First-principles data

We ran WC on Mg3Zn5O8 [#6] (under biaxial strain of +1% in the (001) plane) and found that its energy relative to the unstrained cell is 0.714 meV/atom and its mean in-plane stress, positive in tension is 0.918 GPa.

We ran PET-OMAD-S (machine-learned potential) on Ti4InAlC2 [#187] (under biaxial strain of -1.5% in the (0001) plane) and found that its energy relative to the unstrained cell is 6.291 meV/atom and its mean in-plane stress, positive in tension is -4.828 GPa.

When YLuAl2O6 [#164] (-3.6% biaxial strain parallel to (0001), zero out-of-plane strain) is calculated with DFT-PBEsol (remark: doubtful), the energy relative to the unstrained cell is 42.72 meV/atom.

We ran PET-OMAD-S (machine-learned potential) on BaPt2S3 [#92] (under biaxial strain of -0.8% in the (001) plane) and found that its energy relative to the unstrained cell is 0.821 meV/atom and its mean in-plane stress, positive in tension is -0.701 GPa.

When Cd3ZnS3Se [#160] (+2.4% biaxial strain parallel to (10-10), zero out-of-plane strain) is calculated with PBEsol+D3, the energy relative to the unstrained cell is 13.56 meV/atom and the mean in-plane stress, positive in tension is 3.686 GPa.

When NbMoCo4 [#216] (-3.6% biaxial strain parallel to (001), zero out-of-plane strain) is calculated with SevenNet-0 (machine-learned potential), the energy relative to the unstrained cell is 53.47 meV/atom and the mean in-plane stress, positive in tension is -21.16 GPa.

We ran PET-MAD-S 1.6 (machine-learned potential) on SiO2 [P6222] (-2.25% uniaxial strain along [0001], other dimensions held) and found that its energy relative to the unstrained cell is 4.168 meV/atom and its uniaxial stress, positive in tension is -4.393 GPa.

We ran DFT-PBEsol on Cd3SeTe2 [#156] (ε_[0001] = -1%, uniaxial) and found that its energy relative to the unstrained cell is 0.564 meV/atom and its uniaxial stress, positive in tension is -0.550 GPa.